HSE06 predicts that a C dangling bond (backed by three Si, a C adatom over a second-layer C) with added H near the interface of SiO2 on the polar faces of 4H-SiC (0.4 Å deep in amorphous SiO2 measured from interface 1, SiO2 on the (0001) Si face of 4H-SiC) (remark: one site in one model; this method missed its lab check) has an isotropic C-13 hyperfine coupling of the atom with the most spin at charge state +1 of 28.5 MHz.